Calculated properties

Ta5Mo (Cmmm), at 4 GPa
functional: DFT (PBEsol)
volume per atom: 17 A^3/atom

TiPt7 (No. 139)
functional: DFT (PBEsol)
electronic density of states near the Fermi level (within about 0.2 eV): 0.923 states/eV per atom

In3Al2P3As2 (R3m)
functional: HSE06 hybrid DFT
calculated E_gap: 1.5 eV

Hg2CrAl3O8 (R-3m)
functional: r2SCAN meta-GGA
volumetric mass density: 7.122 g cm⁻³
mean nearest-neighbour distance: 1.970 angstrom
a-axis length: 5.943 angstrom
length of lattice vector c: 15.14 angstrom
mean distance between the mercury site and the 4 closest atoms: 2.177 angstrom

Pd5CdSb (No. 123)
functional: PET-OMAD-S (machine-learned potential)
single-crystal elastic constant C44: 67.03 GPa
Voigt-Reuss-Hill Poisson ratio ν_VRH: 0.356
longitudinal wave velocity of the polycrystalline aggregate: 4.417 km s⁻¹
speed of sound (shear waves, polycrystal): 2.087 km s⁻¹
Debye temperature (elastic): 272.7 K

Pb3ZnS4 (No. 123)
functional: optB88-vdW
remark: doubtful: it includes the strain energy of another functional's geometry
formation energy: -0.6 eV per atom

Cu4ZnHgSn2Se6Te2 (No. 8), ε_[010] = -1.5%, uniaxial
functional: PET-OMAD-S (machine-learned potential)
volume per atom: 25 A^3/atom

zircon-type HfSiO4, ε_[110] = +0.75%, uniaxial
functional: r2SCAN meta-GGA
harmonic average of the effective mass of holes over crystal directions: 2.321 m_0
strain energy Es: 0.302 meV/atom
stress along the uniaxial loading direction (positive for tension): 1.327 GPa

Pb3CdSeTe3 (No. 8), ε_biax = +2% in the (001) plane
functional: GFN1-xTB (tight binding)
volume per atom: 29 A^3/atom

Ti3PtSi4 (Pm), +1.5% uniaxial strain along [001]
functional: r2SCAN meta-GGA
volume per atom: 15 A^3/atom

La4Zn4Al3In (No. 6)
functional: PET-OMat-S (machine-learned potential)
formation energy: -0.5 eV per atom

CuGeP2 (I-42d)
functional: DFT (PBEsol)
formation energy: -0.1 eV per atom

BaNiGe2 (No. 63), lattice fixed to that of CaNiGe2
functional: r²SCAN+rVV10
calculated E_gap: 0.0 eV

La2CuAu3Sn4 (No. 115)
functional: PET-MAD-S 1.6 (machine-learned potential)
formation energy: -0.6 eV per atom

AgSbS2 (No. 62), ε_biax = -0.5% in the (010) plane
functional: HSE06 hybrid DFT
calculated E_gap: 2.0 eV
experimental value: unstrained AgSbS2 (phase not stated): band gap = 1.73 eV

TiFe5Co3 (No. 44)
functional: EAM (force field)
volume per atom: 12 A^3/atom

V2Ta4C3N3 (No. 156)
functional: DFT (PBEsol)
volume per atom: 10 A^3/atom

SnReF6 (No. 148)
functional: DFT (PBEsol)
net spin moment: 0.4 μB/atom

Sr2MnNbO6 (Fm-3m)
functional: r²SCAN+SOC
electronic density of states near the Fermi level (within about 0.2 eV): 0.168 states/eV per atom
largest atomic spin magnetic moment: 3.696 μB
largest orbital moment magnitude on any atom: 0.013 μB

MgCdScN (No. 11), Pm ordering, 56% unlike pairs
functional: HISS
electronic density of states near the Fermi level (within about 0.4 eV): 0.272 states/eV per atom

Mg4ZnSeTe4 (I-4m2), on the lattice of Cd4ZnSeTe4
functional: DFT (PBEsol)
single-crystal elastic constant C33: 47.77 GPa
single-crystal elastic constant C44: 18.82 GPa
Voigt-Reuss-Hill Poisson ratio ν_VRH: 0.324
longitudinal wave velocity of the polycrystalline aggregate: 3.737 km s⁻¹
speed of sound (shear waves, polycrystal): 1.907 km s⁻¹
Debye temperature (elastic): 201.0 K

CaMnO3 (Pm-3m)
functional: HSE12s
remark: not the ground state
net spin moment: 0.6 μB/atom

Ca2BiNbO6 (No. 12), ε_[010] = -2%, uniaxial
functional: DD-r²SCANH
calculated E_gap: 3.4 eV

CdY2GaO (No. 123)
functional: r2SCAN meta-GGA
electronic density of states near the Fermi level (within about 0.2 eV): 0.438 states/eV per atom

Sc2CrAuC (Cmmm), spins up-up-down
functional: r2SCAN meta-GGA
electronic density of states near the Fermi level (within about 0.4 eV): 0.453 states/eV per atom
spin polarization near the Fermi level: 2.63 %
largest atomic spin magnetic moment: 2.259 μB

UBi2O6 (No. 164), ε_biax = +1% in the (0001) plane
functional: r2SCAN meta-GGA
harmonic average of the effective mass of holes over crystal directions: 1.504 m_0
strain energy Es: 2.151 meV/atom
mean in-plane stress σ∥ (positive = tensile): 2.446 GPa

LuSnO (No. 129)
functional: HSE06 hybrid DFT
calculated E_gap: 0.0 eV

SrMgCoGa2 (P4/mmm), no spin
functional: DFT (PBEsol)
remark: doubtful: the average over energy may be far from the value at the Fermi level itself, and can even change the other way
electronic density of states near the Fermi level (within about 0.4 eV): 0.587 states/eV per atom

BaRuO4 (No. 141)
functional: DFT-LDA
net spin moment: 0.0 μB/atom

CsLaSn2O6 (No. 123), ε_[001] = -0.5%, uniaxial
functional: r2SCAN meta-GGA
avg. transverse strain εT: 0.126 %

Y2C3N6 (No. 12)
functional: r2SCAN meta-GGA
me*: 0.80 m_0

LiIn5S4Se4 (No. 111)
functional: SevenNet-0 (machine-learned potential)
single-crystal elastic constant C44: 14.03 GPa
Voigt-Reuss-Hill Poisson ratio ν_VRH: 0.265
longitudinal wave velocity of the polycrystalline aggregate: 2.998 km s⁻¹
speed of sound (shear waves, polycrystal): 1.694 km s⁻¹
Debye temperature (elastic): 184.8 K